DFT results

[SevenNet-l3i5 (machine-learned potential)] monoclinic Ni3CoGe2Si2 (space group Pm): bulk modulus = 165 GPa
[GGA-PBE] cubic GaAl3As4 (space group P-43m): bulk modulus = 66 GPa
[EAM (force field)] monoclinic Mo6Ti (space group C2/m): bulk modulus = 227 GPa
[GGA-PBEsol] NaCl-type indium monoselenide: bulk modulus = 60 GPa; vs experiment: bulk modulus = 51.2 GPa (rock-salt, high-pressure phase, extrapolated to zero pressure, powder XRD)
[PET-OMat-S (machine-learned potential)] triclinic Si6Ge3CSn2 (space group P1): bulk modulus = 75 GPa
[SevenNet-0 (machine-learned potential)] orthorhombic SnZrSiGeO8 (space group Pmmm): bulk modulus = 207 GPa
[GGA-PBEsol] cubic AuScGe (space group F-43m): bulk modulus = 109 GPa
[MACE-MPA-0 (machine-learned potential)] In2AlGaO6 (space group Cm): bulk modulus = 132 GPa
[MACE-MPA-0 (machine-learned potential)] tetragonal FeAgAs (space group P4/nmm): bulk modulus = 110 GPa
[PET-OMat-S (machine-learned potential)] B2NP (space group R3m): bulk modulus = 216 GPa
[MACE-MPA-0 (machine-learned potential)] monoclinic Ni2FeTi2Zr (space group P2_1/m) (remark: doubtful): bulk modulus = 139 GPa
[SevenNet-l3i5 (machine-learned potential)] rhombohedral Fe2BiTiO6 (space group R3) (remark: not the ground state): bulk modulus = 131 GPa
[MACE-MPA-0 (machine-learned potential)] MgCd2Zn3O6 (space group C2): bulk modulus = 108 GPa
[GGA-PBE] cubic Cd4TeS3 (space group P-43m): bulk modulus = 48 GPa
[EAM (force field)] monoclinic Ni3PtPd2Co3Fe3 (space group Pm): bulk modulus = 158 GPa
[LDA] cubic SrTiO3 (space group Pm-3m): bulk modulus = 204 GPa; vs experiment: bulk modulus = 178.7 GPa (perovskite, isothermal)
[GGA-PBEsol] hexagonal TiHfN2 (space group P-6m2): bulk modulus = 283 GPa
[PET-OMAD-S (machine-learned potential)] orthorhombic In4PAs3 (space group Pmm2): bulk modulus = 56 GPa
[SevenNet-l3i5 (machine-learned potential)] luzonite-type Ga3InN4: bulk modulus = 159 GPa
[MACE-MPA-0 (machine-learned potential)] orthorhombic NiPdGeSi (space group Pmm2): bulk modulus = 119 GPa
[PET-OMat-S+D3(BJ) (machine-learned potential)] trigonal In4Ga4AsP3Sb4 (space group P3m1): bulk modulus = 55 GPa
[GGA-PBE] cubic LuY3N4 (space group Pm-3m): bulk modulus = 164 GPa
[PET-OMat-S (machine-learned potential)] orthorhombic Al4NiCoRu2 (space group Cmmm): bulk modulus = 175 GPa
[PET-MAD-S 1.6 (machine-learned potential)] rhombohedral Ba2HF3 (space group R3m): bulk modulus = 52 GPa
[MACE-MPA-0 (machine-learned potential)] BaEuO2 (space group P4/mmm): bulk modulus = 74 GPa
[PET-OMAD-S (machine-learned potential)] monoclinic InHfC2 (space group P2/m): bulk modulus = 183 GPa
[GGA-PBEsol] rhombohedral Ga2In3P3As2 (space group R3m): bulk modulus = 66 GPa
[MACE-MPA-0+D3(BJ) (machine-learned potential)] Bi4Te3SSe2 (space group Pm): bulk modulus = 31 GPa
[MACE-MPA-0 (machine-learned potential)] orthorhombic NbTiO4 (space group Imm2): bulk modulus = 84 GPa
[r²SCAN] alpha-copper indium diselenide: bulk modulus = 61 GPa; vs experiment: bulk modulus = 62 GPa (chalcopyrite)
[MACE-MPA-0 (machine-learned potential)] monoclinic Ni2Fe3 (space group C2/m): bulk modulus = 168 GPa; vs experiment: Fe0.60Ni0.40 (alloy, Fm-3m): bulk modulus = 129 GPa (paramagnetic-state modulus)
[PET-OMat-S (machine-learned potential)] cubic Fe3Mn (space group Pm-3m): bulk modulus = 51 GPa